Simulation summary

- breyite (CaSiO3) (space group P-1), Sn substituting for Si (site 1 of 3), 1 in 6: DFT-PBEsol ΔE_sub 5.14 eV
- In4Al2P3As3 (space group No. 156), Pb_Al (site 1 of 2), 1 in 8: MACE-MPA-0 (machine-learned potential) ΔE_sub 1.41 eV
- full-Heusler MnCo2Al, Ti_Mn, 1 in 8: PET-OMat-S (machine-learned potential) ΔE_sub -1.08 eV
- NbVNi (space group Amm2), Zr substituting for V (site 1 of 3), 1 in 12: BEEF-vdW (remark: doubtful: it includes the strain energy of another functional's geometry) ΔE_sub 1.44 eV
- NiAg11Sn4 (space group Pmm2), Bi substituting for Sn (site 1 of 4), 1 in 8: MACE-MPA-0 (machine-learned potential) ΔE_sub 0.34 eV
- chalcopyrite MgSiAs2 (space group No. 122), In_Si, 1 in 16: PET-OMAD-S+D3(BJ) (machine-learned potential) ΔE_sub 0.44 eV
- CaPd4Al6 (space group No. 187), Pt_Pd (9-fold site), 1 in 12: DFT-HSE06 (remark: doubtful: it includes the strain energy of another functional's geometry) ΔE_sub -0.79 eV
- RbCo2Se2 (space group I4/mmm), Te substituting for Se, 1 in 10: DFT (LDA) (remark: doubtful: it includes the strain energy of another functional's geometry) ΔE_sub 0.71 eV